Simulation summary

We ran rev-vdW-DF2 on the reaction IrF5* → IrF4* + F* on Ir(100) and found that its d(Ir–F) at the transition state for the bond being cleaved is 2.64 Å, its magnitude of the imaginary vibrational wavenumber at the saddle point, slab kept rigid is 117 1/cm, its net charge on the adsorbate at the saddle point (Bader partitioning) is -1.32 e and its ΔE_ZPE‡ for the forward reaction is -0.04 eV.